DFT results

monoclinic HfO2 (P21/c), Sr_Hf defect, defect charge of -2 | DFT-r2SCAN | Bader charge of Hf (mean over 2 atoms 3.4 Å from the defect's centre): 2.63 e | Bader charge of Hf (mean over 4 atoms 3.5 Å from the defect's centre): 2.64 e | Bader charge of O (one atom 3.6 Å from the defect's centre): -1.29 e | Bader charge of O (one atom 4.6 Å from the defect's centre): -1.35 e